crystal, system, method, remark, result
hafnon (HfSiO4), Ru at the Hf position, HSE, -, "dNN(Ru–O) at q = -1 2.17 angstrom; off-center distance of the Ru dopant, charge state -1 0.00 angstrom; dNN(Ru–O) at q = -2 2.23 angstrom; off-center distance of the Ru dopant, charge state -2 0.00 angstrom; dNN(Ru–O) at q = -4 2.09 angstrom; off-center distance of the Ru dopant, charge state -4 0.74 angstrom"
adsorbate-free Ir(111), "C atom (bonded to 3 C and Ru; one of 2 alike) of intact adsorbed Ru(EtCp)2, coverage 0.98 per nm²", RPBE ΔSCF on r²SCAN+rVV10 geometries, "its lab check passed, but had no case like this; partly dissociated, with a bond stretched by over 18%; at best metastable, as a reacted form is lower; the hole is probably overscreened in this small cell; a charge-transfer final state, so the main line may lie higher", BE(C 1s) relative to the Fermi edge with single-line experimental calibration 285.34 eV